DFT results

Task: estimate the DFT (r2SCAN) result for rhombohedral LuInB2O6 (R-3).
Answer: formation energy -2.80 eV per atom

Task: estimate the DFT (r2SCAN) result for the (11-20) facet of trigonal NbGaBa2O6 (P-3m1) (remark: may be polar).
Answer: surface energy 1.99 J/m²

Task: estimate the RPBE result for the (1 0 0) facet of monoclinic Ir2Rh2Si3As (P21/c) (remark: on (100), O next to As, H to Rh).
Answer: barrier to splitting gaseous H2O in RPBE 1.44 eV, transition-state energy for splitting H2O in RPBE 1.44 eV and energy of H2O's fragments side by side in RPBE 0.46 eV

Task: estimate the G0W0 with the Bethe-Salpeter equation (from r²SCAN) result for monoclinic W2KO4F5 (P2/c).
Answer: energy of the lowest direct exciton by G0W0 and the Bethe-Salpeter equation 4.20 eV and computed binding energy of the exciton that the optical gap counts 2.38 eV